First-principles data

| Formula | Symmetry | System | Functional | Remark | Result |
|---|---|---|---|---|---|
| hexagonal ZnO (zinc(II) oxide) | P63mc, No. 186 | wurtzite structure, in uniaxial strain normal to (11-20), lateral lattice held | HSE06 on r²SCAN geometries | not checked against measurements; in r2SCAN an instability sets in before the peak | ideal strength in uniaxial strain (estimated at r2SCAN's peak strain) 26.6 GPa |
| tetragonal NbAl3 (niobium trialuminide) | I4/mmm, No. 139 | D022 structure, in uniaxial strain normal to (001), lateral lattice held | r²SCAN | not checked against measurements; in r2SCAN an instability sets in before the peak | ideal strength in uniaxial strain (first peak of the true stress) 32.1 GPa; engineering tensile strain at the peak stress 24 %; ratio of the ideal strength to the longitudinal modulus 0.110 |